{"compound": "CuInCr4S8", "space_group": "F-43m", "method": "r²SCAN", "net moment per magnetic atom with spins free to turn [μB]": 0.00}